According to PBEsol on r2SCAN geometries, interstitially incorporated Re in amorphous W39Si23N38 (seeded in the largest open-volume sites and relaxed, site-averaged) (remark: the same calculation in r2SCAN missed its lab check; a learned potential made the glass; the glass settled further at some sites; single hops understate the barrier to diffusion) has a minimum single-hop barrier of 1.59 eV and a solution energy at the saddle point of the lowest-barrier hop, relative to bulk Re of 2.13 eV.

According to PBEsol on r2SCAN geometries, interstitially incorporated Ta in amorphous Ru46W28N26 (seeded in the largest open-volume sites and relaxed, site-averaged) (remark: the same calculation in r2SCAN missed its lab check; a learned potential made the glass; some hops end in hardly any well; the glass settled further at some sites; single hops understate the barrier to diffusion) has a minimum single-hop barrier of 1.39 eV and a solution energy at the saddle point of the lowest-barrier hop, relative to bulk Ta of 0.51 eV.

According to DFT-r2SCAN, interstitially incorporated Zr in amorphous Ti38B25N37 (seeded in the largest open-volume sites and relaxed, site-averaged) (remark: this method missed its lab check; a learned potential made the glass; some hops don't start from their lowest state; other atoms move most in some hops; single hops understate the barrier to diffusion) has a minimum single-hop barrier of 1.53 eV and a solution energy at the saddle point of the lowest-barrier hop, relative to bulk Zr of 0.28 eV.

According to DFT-r2SCAN, an excess V atom in non-crystalline Cu50Zr50 (seeded in the largest open-volume sites and relaxed, site-averaged) (remark: this method missed its lab check; a learned potential made the glass; single hops understate the barrier to diffusion) has a minimum single-hop barrier of 0.67 eV.